Calculated properties

Within r²SCAN on r²SCAN+rVV10 geometries, a surface F atom (bonded to 2 Hf, and to Zr of the adsorbate; 0.8 Å below the adsorbate-free surface's top heavy atom) beside intact adsorbed ZrCl4 on fluorinated monoclinic HfO2(-111), with 18.3 F per nm² (coverage 0.76 per nm²) (remark: the surface is metastable, as it has a lower form; partly dissociated, with a bond stretched by over 18%) is found to have a ground-state partial charge on F from Bader analysis of -0.75 e and an atoms-in-molecules (AIM) charge on F with the core vacancy present and its charge counted of -0.04 e.